Simulation summary

Task: estimate the DFT-PBEsol result for Mo-doped t-ZrO₂ (P42/nmc) with 6.25% of cation sites substituted and 3.12% of cation sites vacant for charge compensation (stress-free, one quasi-random Zr29Mo2O64 cell) (remark: not checked against measurements; the tetragonal cell is distorted, and is tetragonal only on average).
Answer: mean optical permittivity 5.64

Task: estimate the r2SCAN + one-dimensional multiphonon theory with HSE06 coupling result for a Si monovacancy complexed with a N monovacancy in beta-Si₃N₄ (on the N site with 3 Si neighbours at a mean 1.74 Å, net spin 1 μB at charge 0 and 0 μB at charge -1, in a metastable form at charge 0) (remark: from an extrapolated curve; near or past the s-wave limit, so it only shows fast capture; such values missed their lab check badly, and real capture can be far faster).
Answer: direct multiphonon capture cross-section at 300 K (hole capture at charge -1) 7e-13 cm²

Task: estimate the r2SCAN with semicore states result for an O atom (bonded to 1 Ga and 2 Zn at 1.84 to 1.95 Å) in amorphous In-Ga-Zn-O (In:Ga:Zn = 1:3:2) (defect-free, quenched sample 5) (remark: such values missed their lab check; a learned potential made the glass).
Answer: quadrupole coupling C_Q of ¹⁷O 3.81 MHz

Q: What does rev-vdW-DF2 give for the reaction CNH* → CN* + H* on Si-terminated Mo5Si3(110) (remark: not checked against measurements)?
A: The reaction energy (each species adsorbed separately) is -0.41 eV.

Q: What does PBEsol on r2SCAN geometries give for Ga substituting for Al at the (112) antiphase boundary in RuAl in Pm3̄m (with a shift of 1/2[11-1], after sliding sideways from the ideal structure) (remark: not checked against measurements)?
A: The segregation energy (on the site nearest the fault plane, negative if bound) is -0.120 eV.

Q: What does r2SCAN + T-matrix and Boltzmann transport give for B in an interstitial position in GaAs (charge +1, no free-carrier scattering, 1e20 defects/cm³) (remark: this method missed its lab check on dopants that give free carriers; the defect's scattering is probably a little low)?
A: The lattice thermal conductivity at 300 K (with only the defect's force-constant change, as if it had no mass) is 21.7 W/(m K).

Q: What does DFT (r2SCAN) give for antimony-doped Hf₀.₅Zr₀.₅O₂ in the polar Pca2_1 phase, Sb on 12.5% of cation sites with compensating V_O on 3.12% of O sites (stress-free, one quasi-random Hf14Zr14Sb4O62 cell, uniform polarization reversal with oxygen crossing the cation planes, through Pbcm) (remark: not checked against measurements)?
A: The switching barrier is 182.1 meV per formula unit, the energy of the reversed state relative to the start, with the dopants left in place is 38.7 meV per formula unit and the spontaneous polarization (half the charge switched along c) is 77.1 μC/cm².

Task: estimate the RPBE//rev-vdW-DF2 result for surface decomposition of SiF₂I* to SiFI* + F* on the Si termination of Mo₃Si(110).
Answer: activation barrier from the adsorbed reactant 0.84 eV

Q: What does rev-vdW-DF2 give for a 2-atom Ag cluster on graphene (unreacted with the surface) (remark: the same calculation in r2SCAN+rVV10 missed its lab check)?
A: The energy of the heaped or upright form less the flat-lying form is -0.09 eV.

Q: What does r2SCAN-D4//ωB97X-D3(BJ) give for the gas-phase dissociative electron attachment e⁻ + HNMe2 → NMe2 + H⁻ (parent molecule: dimethylamine) (remark: not checked against measurements)?
A: The thermochemical threshold energy at 0 K is 3.01 eV.

Task: estimate the r2SCAN+rVV10 result for P42/nmc-phase Hf₀.₅Zr₀.₅O₂ whose cation sites are 6.25% Ga and whose O sites are 1.56% vacant, the vacancies compensating the dopant (clamped to the polar phase's (001) plane at 0% biaxial strain, in its own lowest orientation, one quasi-random Hf15Zr15Ga2O63 cell) (remark: not checked against measurements; the tetragonal cell is distorted, and is tetragonal only on average).
Answer: shortest edge of the pseudocubic cell 5.027 Å, middle edge of the pseudocubic cell 5.064 Å and longest edge of the pseudocubic cell 5.243 Å

Q: What does r2SCAN + a Boltzmann size-effect model give for LaPd in Cmcm ((010) top surface, current along [100], single crystal with fully diffuse surfaces) (remark: not checked against measurements; its bulk resistivity comes from a calculation that missed its lab check)?
A: The square-wire resistivity at 295 K (5 nm wide) is 42.2 μΩ cm, the square-wire resistivity at 295 K (10 nm wide) is 32.4 μΩ cm and the square-wire resistivity at 295 K (20 nm wide) is 27.7 μΩ cm.

Task: estimate the r2SCAN+rVV10 result for an antipolar o-HfO₂ (100) film (Pbca, freestanding, 6 cation layers thick) (indexed on a 10.0 × 5.2 × 5.0 Å cell, with 1 × (3 O replaced by 2 N) on each face per 26 Å² cell) (remark: not checked against measurements).
Answer: surface stress along the cell's 5.04 Å edge (positive if tensile) -1.48 N/m, surface stress perpendicular to the cell's 5.04 Å edge (positive if tensile) 1.96 N/m and magnitude of the shear surface stress along the cell's 5.04 Å edge 5.41 N/m

Task: estimate the transition-state theory on r2SCAN+rVV10 result for the reaction P=O + H2O → P(OH)-OH of one molecule with one P=O bond in P-doped silica glass (PSG, atomic P/Si = 1/8, Si₃₂P₄O₇₄ supercell) (at one 1.45 Å bond picked as typical, with the attacked P bonded to O at 1.45, O at 1.55, O at 1.55 and O at 1.59 Å, and the double bond's O to 1 P) (remark: not checked against measurements; the glass is a bond-switching model; may be several orders of magnitude too high; no tunnelling or back reaction).
Answer: log10 of the rate constant in s⁻¹ (once the molecule is beside the bond, 25 °C) -13.7 and log10 of the rate per bond in s⁻¹ (in equilibrium with the gas at 1 bar, 25 °C) -13.7

Q: What does r2SCAN+rVV10 give for RuO4 adsorbed on a full inhibitor layer of 2,2,6,6-tetramethyl-3,5-heptanedione (enol) (bound by Hthd → C11H19O2* + ½ H2; 1.9 per nm²) on clean ruthenium (0001) surface (1.57 nm² cell) (remark: the adsorbed precursor is ionized, so this holds only at about one per cell)?
A: The shortest distance from the molecule's O to an inhibitor's H is 2.41 Å, the height of the precursor's Ru above the undisturbed layer's top heavy atom is 1.4 Å and the net Bader charge of the adsorbed molecule is -0.55 e.

Task: estimate the hybrid DFT (HSE06) result for diffusion of the Al vacancy along the (10-14) twin boundary in corundum Al2O3 (charge -3) (remark: not checked against measurements; no finite-size charge correction; the two grains differ in potential).
Answer: migration barrier (along [-12-10]) 1.73 eV, migration barrier (along [-2021]) 2.12 eV and migration barrier in the easiest direction minus the bulk's -0.46 eV

Q: What does r2SCAN molecular dynamics give for a PKA on the O sublattice of MgO in Fm3̄m (bonded to 6 Mg, 184-atom cell at 0 K, kicked about 3° off [211], 33° from pointing at a bonded neighbour, on a line that passes 1.1 Å from the Mg atom 1.8 Å ahead, one trajectory after a recoil of 74 eV) (remark: the pseudopotentials are a few % off in the closest collision)?
A: The distance of the struck atom from its site (at 28.02 fs) is 4.30 Å, the distance of the struck atom from its site (at 41.25 fs) is 4.97 Å, the distance of the struck atom from its site (at 63.28 fs) is 5.54 Å, the distance of the struck atom from its site (at 94.7 fs) is 5.31 Å, the distance of the struck atom from its site (at 140.41 fs) is 5.28 Å and the distance of the struck atom from its site (at 208.88 fs) is 4.78 Å.

Q: What does HISS give for an O vacancy near the interface of SiO₂ on Si₃N₄ (5.1 Å into the amorphous SiO2 from interface 1, at a site bonded to 2 Si, Fermi level at the VBM of amorphous Si3N4, against O2 molecules) (remark: one site in one model; not checked against measurements)?
A: The formation energy (charge 0) is 5.95 eV.

Q: What does LC-ωPBE-D3(BJ)/SMD//B3LYP-D4 with no outer waters and a literature proton hydration energy give for the aqueous equilibrium [Ge(OH)3(H2O)2]⁺ ⇌ [Ge(OH)4] + H2O + H⁺ (remark: the same calculation in ωB97M-V/SMD missed its lab check; the method's mean absolute error on like measurements is 4.1 log units)?
A: The pKa at 25 °C is -9.5.

Q: What does DFT (r2SCAN) give for an interstitial N₂ molecule in amorphous In-Ga-Zn oxide (In:Ga:Zn = 4:2:3) (at a site beside a void where it rests at charge 0 as an N2 molecule, with N bonded to Zn at 2.42 Å, and N bonded to Zn at 2.27 Å, Fermi level at the conduction band minimum, against N2 gas) (remark: a learned potential made the glass; not checked against measurements; without dispersion; one site in one model)?
A: The formation energy (charge 0) is 1.31 eV.

Task: estimate the ωB97M-V//ωB97X-D3(BJ) result for the gas-phase EI fragmentation pathway B(SiCl₃)Cl₂ + e⁻ → B(SiCl₃)Cl + Cl⁺ + 2e⁻ (remark: not checked against measurements).
Answer: thermochemical threshold energy at 0 K 18.13 eV

Q: What does DFT (r2SCAN) give for an O atom (bonded to 3 In and 1 Zn; 3.12 Å from the defect) at an O vacancy (charge 0; the missing O was bonded to 4 In; nearest metals In at 1.6 Å, In at 2.0 Å, In at 2.2 Å, In at 2.6 Å and Ga at 3.7 Å) in amorphous In-Ga-Zn-O (In:Ga:Zn = 4:1:1) (remark: such values missed their lab check; a learned potential made the glass; it may ionize in a larger cell)?
A: The quadrupole coupling C_Q of ¹⁷O is 2.41 MHz and the field-gradient asymmetry η is 0.42.

Q: What does DFT-PBEsol give for a single W adatom on 1 ML pseudomorphic Ag/Pt(111) (remark: not checked against measurements; the added element's arrangement is assumed)?
A: The hopping diffusion barrier in the easiest direction is 0.056 eV.

Q: What does DFT (r2SCAN) give for slip on (010) with slip vector [001] in PtGe in Pnma (between atomic planes 1.86 Å apart, axes b < a < c) (remark: not checked against measurements)?
A: The unstable stacking fault energy (relaxed only along the normal) is 1440 mJ/m², the fraction of the slip at the energy's maximum (relaxed only along the normal) is 0.27 and the greatest restoring stress (relaxed only along the normal) is 14.82 GPa.

Q: What does r2SCAN on r2SCAN+rVV10 geometries give for a surface Mo atom (bonded to 2 O and 10 Mo, and to O of the adsorbate; 1.1 Å below the adsorbate-free surface's top heavy atom) beside intact adsorbed CO2 on Mo(110)-(2×1)-O (θ = 1/2, 3-fold hollow sites) (coverage 0.89 per nm²)?
A: The Bader charge of Mo (ground state) is 0.83 e and the Bader charge of Mo (with the core hole, counting its charge) is 0.37 e.

Q: What does r2SCAN-D4//ωB97X-D3(BJ) give for the reaction AsClBr₂(g) + e⁻ → AsClBr⁻(g) + Br(g) (remark: not checked against measurements; a ground state's spin is unsure)?
A: The thermochemical threshold energy at 0 K is 0.93 eV.

Q: What does ωB97M-V/SMD//B3LYP-D4 with no outer waters and a literature proton hydration energy give for the ionization of [MoCl(OH)₃(H₂O)₂] in water to its conjugate base [MoCl(OH)₄(H₂O)]⁻ and H⁺ (remark: this method missed its lab check; the method's mean absolute error on like measurements is 4.1 log units)?
A: The pKa at 25 °C is 5.1 and the standard Gibbs energy of reaction at 25 °C is 29.3 kJ/mol.

Task: estimate the HSE06 on r2SCAN geometries result for a Zn atom (bonded to 5 O; to 4 O without the defect; 3.93 Å from the defect) at interstitial H (charge +1; as a hydroxyl; nearest metals Zn at 2.5 Å, In at 2.6 Å, In at 2.6 Å, In at 2.7 Å and Ga at 2.9 Å) in low-density a-InGaZnO₄ (ρ = 5.53 g/cm³) (remark: such values missed their lab check; a learned potential made the glass).
Answer: quadrupole coupling C_Q of ⁶⁷Zn -23.6 MHz

Q: What does HSE06 ΔSCF on r2SCAN geometries give for an In atom (neighbours O at 2.12, 2.18, 2.23, 2.28 and 2.30 Å; H at 1.91 Å; nearest metal In at 3.15 Å; 1.91 Å from the defect) at interstitial H (charge -1; as H on metal; nearest metals In at 1.9 Å, In at 1.9 Å, In at 3.0 Å, In at 3.1 Å and In at 3.4 Å) in amorphous In-Zn oxide (In:Zn = 2:1) (remark: not checked against measurements; a learned potential made the glass; the structure isn't a minimum in HSE06; usually not the lowest form at this charge; without the cell's charged background, about 0.2 eV higher per unit of positive charge)?
A: The core-level In 3d binding-energy shift (relative to its element's mean in the defect-free film) is -0.15 eV.

Task: estimate the ωB97M(2) with measured sublimation enthalpies and rev-vdW-DF2's formation energy of the solid result for the reaction Co(CH2CHCH2)(CO)3(g) + 6 SiH2Cl2(g) → CoSi2(s) + 4 SiHCl3(g) + CH3CHCH2(g) + 3 CO(g) + 7/2 H2(g) (remark: the same calculation in ωB97M-V missed its lab check).
Answer: reaction enthalpy at 298 K 1.39 eV

Task: estimate the HISS result for Cl_O in amorphous In-Ga-Zn-O (In:Ga:Zn = 1:3:6) (at an O site originally bonded to Zn at 1.93 Å, Zn at 1.98 Å, Zn at 2.00 Å, Zn at 2.11 Å) (remark: a learned potential made the glass; not checked against measurements; one site in one model).
Answer: transition level below conduction band (+1/-1) -0.75 eV

Task: estimate the DLPNO-CCSD(T)/CBS//B3LYP-D4 plus ωB97M-V/SMD solvation result for the aqueous oxidation of the Si-H bond of Si(SiH3)F2-H (a cluster model of silicon) by HO2⁻ (3 further explicit waters, etchant at 1 mol/L, multistep oxidation) (remark: this method missed its lab check; no saddle was found, so a constrained structure stands in for it).
Answer: Gibbs energy of the first transition state relative to the separated reactants (Si-O forms, 25 °C) 18.9 kJ/mol